First-principles data

compound & system & method & remark & result \\
\hline
Si nitride Si-N bond cleavage by OH⁻ (Si(OH)$_{3}$-NH$_{2}$ cluster, aqueous phase) & 1 further explicit water, etchant at 1 mol/L, associative path & LC-ωPBE-D3(BJ)/SMD//B3LYP-D4 & this method missed its lab check; the change with temperature is unreliable; with so few waters the separated reactants lie too high, so the etchant seems too reactive; ωB97M-V's Si-N barriers are far below those from measured etch rates & lg(k/s⁻¹) per bond from Eyring theory at 80 °C and c(etchant) = 1 mol/L 5.4 \\
cleavage of the Ge–O bond by HCl in water for the Ge(OH)$_{3}$-OGeH$_{3}$ cluster model of GeO$_{2}$ & 3 extra explicit H2O, [preassociated etchant] = 1 M, associative mechanism & LC-ωPBE-D3(BJ)/SMD//B3LYP-D4 & this method missed its lab check; the change with temperature is unreliable & log₁₀(k$_{TST}$/s⁻¹) per bond (80 °C, [preassociated etchant] = 1 M) 6.6 \\
Sc–O hydrolysis (cluster: Sc(OH)$_{2}$(H$_{2}$O)-OSc(OH)$_{2}$(H$_{2}$O), model for: Sc$_{2}$O$_{3}$, reagent and solvent: water) & hydrolytic cleavage in neat water with 3 additional explicit waters & r2SCAN-D4/SMD//B3LYP-D4 & this method missed its lab check; the change with temperature is unreliable; the metal has fewer neighbors than in many solids, so may react far more easily than its film; the metal may hold too few waters; ωB97M-V's barriers on metals are below measured ones; forms with a further bridge, which can be much lower, were left out & log10 of the per-bond transition state theory rate in s⁻¹ at 80 °C in pure H2O 7.1; log10 of the per-bond transition state theory rate in s⁻¹ at 160 °C in pure H2O 8.1 \\
aqueous cleavage of the Si-O bond of Si(CH3)-O at a corner of the cage Si4O6, whose other corners bear H (a cluster model of a low-k organosilicate) by HF2⁻ & 3 additional explicit water molecules, 1 M etchant, associative mechanism & PBE0-D3(BJ)/SMD//B3LYP-D4 & this method missed its lab check; the change with temperature is unreliable & lg(k/s⁻¹) per bond from Eyring theory at 80 °C and c(etchant) = 1 mol/L 3.4 \\
HF$_{2}$⁻ attack on a Ge(SiH$_{3}$)$_{2}$(OH)-SiH$_{3}$ cluster representing SiGe with Ge–Si bond rupture in aqueous medium & explicit solvation by 3 extra waters, 1 molar etchant, direct channel, not via an adduct & ωB97M-V/C-PCM//B3LYP-D4 & this method missed its lab check; the change with temperature is unreliable; a structure keeps a stray imaginary mode; ωB97M-V's barriers for Ge and SiGe are far above those from measured etch rates & lg(k/s⁻¹) per bond from Eyring theory at 80 °C and c(etchant) = 1 mol/L -12.1 \\
the aqueous cleavage of the Ga-O bond of Ga(OH)2(H2O)-OZn(OH)(H2O)2 (a cluster model of an oxide of In, Ga, Zn or Sn, such as IGZO or ITO) by HF with H3O⁺ & 3 further explicit waters, etchant at 1 mol/L, its parts already together, a path on which the metal first binds the new group & ωB97M-V/C-PCM//B3LYP-D4 & this method missed its lab check; the change with temperature is unreliable; the metal has fewer neighbors than in many solids, so may react far more easily than its film; the metal may hold too few waters; ωB97M-V's barriers on metals are below measured ones; forms with a further bridge, which can be much lower, were left out & log₁₀(k$_{TST}$/s⁻¹) per bond (80 °C, [preassociated etchant] = 1 M) 2.3 \\
silicon nitride wet-etch step in which aqueous H$_{3}$O⁺ breaks the Si-N bond of the model cluster Si(NH$_{2}$)(OH)$_{2}$-NHSiH$_{3}$ by acid hydrolysis & 3 additional explicit water molecules, 1 M etchant, associative mechanism & r2SCAN-D4/SMD//B3LYP-D4 & this method missed its lab check; the change with temperature is unreliable; ωB97M-V's Si-N barriers are far below those from measured etch rates & lg(k/s⁻¹) per bond from Eyring theory at 80 °C and c(etchant) = 1 mol/L 9.9; lg(k/s⁻¹) per bond from Eyring theory at 160 °C and c(etchant) = 1 mol/L 9.4 \\
Si–O hydrolysis (cluster: SiF$_{3}$-OSi(OSiH$_{3}$)$_{3}$, model for: SiO$_{2}$, reagent and solvent: water) & pure water, 3 explicit water molecules added, via the associative pathway & PBE0-D3(BJ)/SMD//B3LYP-D4 & this method missed its lab check; the change with temperature is unreliable & log10 of the per-bond transition state theory rate in s⁻¹ at 80 °C in pure H2O 6.3; log10 of the per-bond transition state theory rate in s⁻¹ at 160 °C in pure H2O 5.8 \\